| formula | system | functional | E_strain [meV per atom] | average of the two in-plane principal stresses (tension taken as positive) [GPa] |
|---|---|---|---|---|
| orthorhombic S2Si | -3% biaxial strain in the (010) plane | SevenNet-0+D3(BJ) (machine-learned potential) | 6.546 | -1.513 |